DFT results

DD-PBE0 on HSE06 geometries gives Mg on Hf's site next to Ta on Hf's site in monoclinic HfO2 in P21/c (charge 0, spin 1/2, about C1 symmetry, nucleus: Hf with 7 O at 2.04 to 2.23 Å, 2.23 Å from the atom with the most spin) (remark: this charge is never the stable one) a net spin within the atom's Voronoi cell of -0.011 electrons.